{"formula": "interstitial C at the asymmetric 48.9° Σ51 (1 -4 0)/(-10 -2 7) grain boundary in bcc Mo", "case": "123 sites prescreened with a machine-learned potential, this one at rank 24 from the most stable, 0.81 solute atoms per square nanometre", "xc": "DFT-r2SCAN", "remark": "not checked against measurements", "segregation energy from its most stable site in bulk Mo (negative if bound) [eV]": -1.83}